Computed values

1. h-BN (P6$_3$/mmc, no. 194), pair made of substitutional Mg on the B site and substitutional C on the B site, at the measured lattice, charge -1, spin 1/2, about C1 symmetry, nucleus: N with 1 C at 1.43 Å and 2 B at 1.44 to 1.51 Å, 1.43 Å from the atom with the most spin: PBEsol on HSE06 geometries (remark: this charge is never the stable one) isotropic ¹⁴N hfcc -3.64 MHz, ¹⁴N anisotropic hyperfine constant b (A∥ = a + 2b) 0.47 MHz, ¹⁴N nuclear quadrupole coupling constant 2.22 MHz, Voronoi atomic spin population ρ 0.017 electrons
2. GaN, pair made of a missing N atom and substitutional Mn on the Ga site, charge +2, spin 3/2, about Cs symmetry, nucleus: N with 1 Mn at 1.91 Å and 3 Ga at 1.98 to 1.99 Å, 1.91 Å from the atom with the most spin: r2SCAN on HSE06 geometries (remark: may be spin-contaminated; in a test radical the isotropic part was over 25% off the all-electron value) isotropic ¹⁴N hfcc -3.29 MHz, ¹⁴N anisotropic hyperfine constant b (A∥ = a + 2b) -1.97 MHz